DFT results

Compound & Symmetry & Method & Calculated bandgap energy [eV] \\
\hline
YPbAsI2 & P-6m2 & HSE & 1.19 \\